DFT results

Q: What does DFT-PBEsol give for TaNbAsP in No. 44 ([100] axis strained by +3%, remaining dimensions unchanged)?
A: The strain energy is 14.26 meV per atom and the uniaxial stress (+ tensile, − compressive) is 9.289 GPa.

Task: estimate the SevenNet-0 (machine-learned potential) result for a 2D sheet of WTe2 (tungsten(IV) telluride) (+1.5% in-plane biaxial strain).
Answer: strain energy 5.329 meV per atom and mean in-plane stress (σ_xx + σ_yy)/2 (negative in compression) 1.505 N/m